Computed values

[r2SCAN] Ga at the coincidence interface of Cu(111) with β-Si3N4(0001), substituting on the most open Cu site, one solute atom per 0.50 nm², matched at 9:1 surface cells, rotated by 0°, Si3N4 strained by -0.3% and -0.3% (remark: not checked against measurements; an idealized interface, with no sites tried inside the Si3N4): segregation energy relative to a substitutional site in bulk Cu (negative = favorable segregation) = -0.15 eV
[r2SCAN] Pd at the Σ9 (111)/(-1-15)[1-10] asymmetric tilt grain boundary in fcc Cu, substituting on the most compressed Cu site, one solute atom per 1.00 nm² (remark: this method missed its lab check): segregation energy relative to a substitutional site in bulk Cu (negative = favorable segregation) = 0.22 eV
[RPBE] As at the Cu(111)/TiN(111) coincidence interface with N-terminated TiN, area per solute 0.66 nm², supercell with 4:3 surface cells, rotation angle 30°, in-plane strains in TiN of -2.4% and -2.4% (remark: not checked against measurements; an idealized interface, with no sites tried inside the TiN): E_seg at the most favorable segregation site, relative to a substitutional site in bulk Cu (negative if bound) = 0.09 eV
[r2SCAN] interfacial Ga in the Cu(111)/N-TaN(0001) coincidence interface (N-terminated TaN, WC structure type), area per solute 0.66 nm², supercell with 4:3 surface cells, rotation angle 30°, in-plane strains in TaN of -0.6% and -0.6% (remark: not checked against measurements; an idealized interface, with no sites tried inside the TaN): E_seg at the most favorable segregation site, relative to a substitutional site in bulk Cu (negative if bound) = -0.04 eV
[r2SCAN] W atom at the Cu/Ta2N coincidence interface with Cu(111) parallel to Ta-terminated trigonal Ta2N(0001), substituting for Cu 1.0 Å from the interface plane, one solute atom per 0.72 nm², matched at 13:9 surface cells, rotated by 13.9°, Ta2N strained by -1.2% and -1.2% (remark: not checked against measurements; an idealized interface, with no sites tried inside the Ta2N): segregation energy relative to a substitutional site in bulk Cu (negative = favorable segregation) = -0.96 eV
[r2SCAN] La at the coincidence interface of Cu(111) with bcc Ta(110), substituting on the most compressed Cu site, one solute atom per 0.78 nm², matched at 14:10 surface cells, rotated by 10.2°, Ta strained by 3.1% and -2.7% (remark: not checked against measurements; an idealized interface, with no sites tried inside the Ta): segregation energy relative to a substitutional site in bulk Cu (negative = favorable segregation) = 0.20 eV
[r2SCAN] Mo at the coincidence interface of Cu(111) with Ru(0001), substituting on the most open Cu site, one solute atom per 0.72 nm², matched at 13:12 surface cells, rotated by 16.1°, Ru strained by -2.7% and -2.7% (remark: not checked against measurements; an idealized interface, with no sites tried inside the Ru): segregation energy relative to a substitutional site in bulk Cu (negative = favorable segregation) = -1.27 eV
[rev-vdW-DF2] Ag at the coincidence interface of Cu(111) with two sheets of 2H-MoS2, one solute atom per 1.04 nm², matched at 19:12 surface cells, rotated by 6.6°, MoS2 strained by -0.2% and -0.2% (remark: not checked against measurements; an idealized interface, with no sites tried inside the MoS2): E_seg at the most favorable segregation site, relative to a substitutional site in bulk Cu (negative if bound) = -0.23 eV
[PBEsol] Ge at the Cu(111)‖3C-SiC(111) coincidence interface, SiC being Si-terminated, area per solute 0.72 nm², supercell with 13:9 surface cells, rotation angle 13.9°, in-plane strains in SiC of -1.4% and -1.4% (remark: not checked against measurements; an idealized interface, with no sites tried inside the SiC): E_seg at the most favorable segregation site, relative to a substitutional site in bulk Cu (negative if bound) = -0.33 eV
[rev-vdW-DF2] Ta at the coincidence interface of Cu(111) with two sheets of graphene, 1 solute atom/0.66 nm², supercell matching 12:13 surface cells, rotation θ = 16.1°, ε(graphene) = -1.5%, -1.5% (remark: not checked against measurements; an idealized interface, with no sites tried inside the graphene): E_seg at the most favorable segregation site, relative to a substitutional site in bulk Cu (negative if bound) = 0.15 eV
[r2SCAN] Mg at the coincidence interface of Cu(111) with W(110), substituting for Cu 3.1 Å from the interface plane, one solute atom per 1.11 nm², matched at 10:8 surface cells, rotated by 5.3°, W strained by -0.3% and -2.3% (remark: not checked against measurements; an idealized interface, with no sites tried inside the W): segregation energy relative to a substitutional site in bulk Cu (negative = favorable segregation) = -0.10 eV
[RPBE] P at the coincidence interface of Cu(111) with Al-terminated wurtzite AlN(0001), one solute atom per 0.72 nm², matched at 13:9 surface cells, rotated by 13.9°, AlN strained by -2.2% and -2.2% (remark: not checked against measurements; an idealized interface, with no sites tried inside the AlN): E_seg at the most favorable segregation site, relative to a substitutional site in bulk Cu (negative if bound) = -0.73 eV